{"formula": "trigonal Ti2N", "sg": "P-3m1, trigonal", "case": "neutral Ti_{i}, 27-atom supercell, N-rich conditions", "xc": "DFT-PBEsol", "ΔE_f [eV]": 6.87}
{"formula": "monoclinic Pb5Sn3SSe7", "sg": "Pm, monoclinic", "case": "neutral Sn_{i}, supercell size: 32 atoms, reference: pure elements", "xc": "DFT (LDA)", "remark": "doubtful: it includes the strain energy of another functional's geometry", "ΔE_f [eV]": 1.38}
{"formula": "orthorhombic Hf3MnN", "sg": "Cmcm, orthorhombic", "case": "neutral V_{Hf} (site 1 of 2), supercell size: 30 atoms, reference: pure elements", "xc": "r²SCAN+rVV10", "remark": "doubtful: the cells may be in different spin or electronic states, so their differences needn't come from the stated change", "ΔE_f [eV]": 2.66}
{"formula": "hexagonal Fe3GaSi2", "sg": "P6/mmm, hexagonal", "case": "neutral C_{i}, supercell size: 36 atoms, reference: pure elements", "xc": "DFT-PBEsol", "ΔE_f [eV]": 2.39}
{"formula": "monoclinic InGaAl4Sb6", "sg": "Pm, monoclinic", "case": "neutral Ga_{Sb} (site 4 of 6), supercell size: 48 atoms, reference: pure elements", "xc": "DFT-r2SCAN", "remark": "doubtful", "ΔE_f [eV]": 2.14}
{"formula": "cubic V7Ru", "sg": "Im-3m, cubic", "case": "neutral Ru_{V} (next to 2 Ru and 6 V), 32-atom supercell, Ru-rich conditions", "xc": "DFT-HSE06", "remark": "doubtful: it includes the strain energy of another functional's geometry", "ΔE_f [eV]": -1.39}
{"formula": "rhombohedral Ba4NiO6", "sg": "R-3c, rhombohedral", "case": "neutral V_{O}, supercell size: 44 atoms, reference: pure elements", "xc": "DFT-HSE06", "ΔE_f [eV]": 0.42}
{"formula": "monoclinic Ga3AlP2As2", "sg": "Pm, monoclinic", "case": "neutral Li_{i}, supercell size: 32 atoms, reference: pure elements", "xc": "DFT (LDA)", "remark": "doubtful: it includes the strain energy of another functional's geometry", "ΔE_f [eV]": 0.31}
{"formula": "tetragonal Nb5Ga2Sb", "sg": "I4/mcm, tetragonal", "case": "neutral V_{Nb} (11-fold site), supercell size: 32 atoms, reference: pure elements", "xc": "DFT-PBEsol", "ΔE_f [eV]": 2.79}
{"formula": "trigonal Sn3Pt2S8Se2", "sg": "P3m1, trigonal", "case": "neutral V_{S} (site 3 of 8), supercell size: 60 atoms, reference: pure elements", "xc": "rVV10", "ΔE_f [eV]": 1.52}
{"formula": "monoclinic Mg2Cd5STe6", "sg": "Cm, monoclinic", "case": "neutral V_{Te} (site 1 of 6), supercell size: 28 atoms, reference: pure elements", "xc": "SevenNet-l3i5 (machine-learned potential)", "ΔE_f [eV]": 2.59}
{"formula": "tetragonal ScZnGa5", "sg": "P4/mmm, tetragonal", "case": "neutral V_{Ga} (12-fold site), supercell size: 28 atoms, reference: pure elements", "xc": "DFT-r2SCAN", "ΔE_f [eV]": 0.22}
{"formula": "monoclinic ZrPt6Zn5", "sg": "C2/m, monoclinic", "case": "neutral Zr_{Pt} (next to 4 Pt, 7 Zn and 1 Zr), supercell size: 36 atoms, reference: pure elements", "xc": "PET-MAD-S 1.6 (machine-learned potential)", "ΔE_f [eV]": 1.01}
{"formula": "monoclinic Mg4Zn4S7Se", "sg": "Pm, monoclinic", "case": "neutral V_{Zn} (site 4 of 4), supercell size: 32 atoms, reference: pure elements", "xc": "r²SCAN+D4", "ΔE_f [eV]": 4.50}
{"formula": "tetragonal LaGe2NbO8", "sg": "I-4, tetragonal", "case": "neutral V_{Nb}, supercell size: 60 atoms, reference: pure elements", "xc": "DFT-PBEsol", "ΔE_f [eV]": 13.72}
{"formula": "trigonal HfPd2P2", "sg": "P-3m1, trigonal", "case": "neutral V_{Pd}, supercell size: 30 atoms, reference: pure elements", "xc": "DFT-PBEsol", "ΔE_f [eV]": 1.22}
{"formula": "trigonal Ti5NbC3N3", "sg": "P3m1, trigonal", "case": "neutral V_{Ti} (site 4 of 5), supercell size: 48 atoms, reference: pure elements", "xc": "DFT-HSE06", "remark": "doubtful: it includes the strain energy of another functional's geometry", "ΔE_f [eV]": 5.55}
{"formula": "hexagonal Ta2AgAl3", "sg": "P63/mmc, hexagonal", "case": "neutral Ag_{Ta}, supercell size: 36 atoms, reference: pure elements", "xc": "r²SCAN-L", "remark": "doubtful: it includes the strain energy of another functional's geometry", "ΔE_f [eV]": 2.13}
{"formula": "cubic CeFe4As12", "sg": "Im-3, cubic", "case": "neutral N_{i}, supercell size: 34 atoms, reference: pure elements", "xc": "optPBE-vdW", "remark": "doubtful: it includes the strain energy of another functional's geometry", "ΔE_f [eV]": 2.71}
{"formula": "Cs2S", "sg": "Pnma", "case": "neutral Cs vacancy (4-fold site), 48-atom cell, Cs-rich", "xc": "DFT-HSE06", "remark": "doubtful: it includes the strain energy of another functional's geometry", "ΔE_f [eV]": 2.73}
{"formula": "tetragonal Sc4AuGa3", "sg": "P4/mmm, tetragonal", "case": "neutral Au_{Ga} (site 1 of 2), supercell size: 32 atoms, reference: pure elements", "xc": "r²SCAN+rVV10", "remark": "doubtful", "ΔE_f [eV]": -0.46}
{"formula": "rhombohedral CsNaTlBi", "sg": "R3m, rhombohedral", "case": "neutral Tl_{i}, supercell size: 32 atoms, reference: pure elements", "xc": "PET-OMat-S (machine-learned potential)", "ΔE_f [eV]": 0.39}
{"formula": "TiTaNbIr", "sg": "F-43m", "case": "neutral Ti vacancy, 32-atom cell, from the pure elements", "xc": "r²SCAN-L", "remark": "doubtful: it includes the strain energy of another functional's geometry", "ΔE_f [eV]": 3.47}
{"formula": "trigonal MgZn2S2Se", "sg": "P3m1, trigonal", "case": "neutral V_{Zn} (site 2 of 4), supercell size: 48 atoms, reference: pure elements", "xc": "DFT (LDA)", "remark": "doubtful: it includes the strain energy of another functional's geometry", "ΔE_f [eV]": 3.96}
{"formula": "MgH4O2At2", "sg": "C2/m", "case": "neutral At vacancy, 36-atom cell, from the pure elements", "xc": "DFT-HSE06", "ΔE_f [eV]": 3.73}
{"formula": "tetragonal BaAgSn", "sg": "P4/nmm, tetragonal", "case": "neutral V_{Ba}, supercell size: 24 atoms, reference: pure elements", "xc": "DFT-r2SCAN", "ΔE_f [eV]": 2.90}
{"formula": "monoclinic HfTi5C3", "sg": "C2/m, monoclinic", "case": "neutral V_{Ti} (site 3 of 4), supercell size: 36 atoms, reference: pure elements", "xc": "DFT-HSE06", "remark": "doubtful: it includes the strain energy of another functional's geometry", "ΔE_f [eV]": 5.35}
{"formula": "monoclinic SnGe7Si4", "sg": "Pm, monoclinic", "case": "neutral V_{Ge} (site 2 of 7), supercell size: 24 atoms, reference: pure elements", "xc": "PET-OMat-S (machine-learned potential)", "remark": "doubtful: a label or description may not fit the structure that was computed", "ΔE_f [eV]": 2.34}
{"formula": "monoclinic LaRuSn", "sg": "C2/m, monoclinic", "case": "neutral V_{La}, supercell size: 36 atoms, reference: pure elements", "xc": "rev-vdW-DF2", "remark": "doubtful: it includes the strain energy of another functional's geometry", "ΔE_f [eV]": 4.28}
{"formula": "rhombohedral Hf2IrAl3", "sg": "R-3m, rhombohedral", "case": "neutral V_{Hf}, supercell size: 24 atoms, reference: pure elements", "xc": "DFT-HSE06", "remark": "doubtful: it includes the strain energy of another functional's geometry", "ΔE_f [eV]": 3.31}
{"formula": "Sr2CaPbSe4", "sg": "P2/m", "case": "neutral Ca-on-Pb antisite, 32-atom cell, from the pure elements", "xc": "MACE-MPA-0 (machine-learned potential)", "ΔE_f [eV]": -2.98}
{"formula": "VPO5", "case": "neutral v_{V} in a sheet, supercell size: 28 atoms, reference: pure elements", "xc": "DFT (LDA)", "remark": "doubtful: it includes the strain energy of another functional's geometry", "ΔE_f [eV]": 12.61}